Calculated properties

intermetallic Ag8Ga2Al (space group C2/m) was studied in DFT-r2SCAN, where its nearest-neighbour bond length d(Ag–Ga) equals 2.78 Å, its nearest-neighbour bond length d(Ag–Al) equals 2.81 Å and its shortest Ag–Ag bond length equals 2.82 Å.
DyCo3B2 (dysprosium cobalt boride) (space group P6/mmm) was studied in DFT-r2SCAN, where its nearest-neighbour bond length d(Co–B) equals 2.06 Å and its nearest-neighbour bond length d(Dy–B) equals 2.90 Å.
HfRb2Br2Cl4 (space group I4/mmm) was studied in r²SCAN+rVV10, where its nearest-neighbour bond length d(Hf–Cl) equals 2.44 Å, its nearest-neighbour bond length d(Hf–Br) equals 2.61 Å and its nearest-neighbour bond length d(Rb–Br) equals 3.60 Å.
Within DFT-r2SCAN, intermetallic SrZnGa (space group Imm2) is found to have a nearest-neighbour bond length d(Zn–Ga) of 2.67 Å, a nearest-neighbour bond length d(Sr–Ga) of 3.19 Å and a nearest-neighbour bond length d(Sr–Zn) of 3.23 Å.
Within r²SCAN+U+rVV10, Na5MnI8 (sodium manganese iodide) (space group Cmmm) is found to have a nearest-neighbour bond length d(Mn–I) of 2.79 Å and a nearest-neighbour bond length d(Na–I) of 3.12 Å.
Within DFT-r2SCAN, intermetallic Ta6NbPd (space group Cmmm) is found to have a nearest-neighbour bond length d(Ta–Nb) of 2.78 Å, a shortest Ta–Ta bond length of 2.81 Å and a nearest-neighbour bond length d(Ta–Pd) of 2.85 Å.
Within DFT-r2SCAN, intermetallic MgZrIn (space group Amm2) is found to have a nearest-neighbour bond length d(Mg–In) of 2.97 Å and a nearest-neighbour bond length d(Zr–In) of 3.01 Å.
CaMgPt2Ga2 (space group P-3m1) was studied in DFT-r2SCAN, where its nearest-neighbour bond length d(Pt–Ga) equals 2.51 Å, its nearest-neighbour bond length d(Mg–Pt) equals 2.85 Å and its nearest-neighbour bond length d(Ca–Ga) equals 3.25 Å.